First-principles data

Q: What does G0W0 from r²SCAN give for Mg4Nb2O9 (P-3c1) (gap: G0W0)?
A: The minimum vertical gap from one-shot GW before the excitonic correction is 6.09 eV.

Q: What does derived from G0W0 from r²SCAN give for GaOF (P41212)?
A: The minimum vertical gap from one-shot GW before the excitonic correction is 5.95 eV.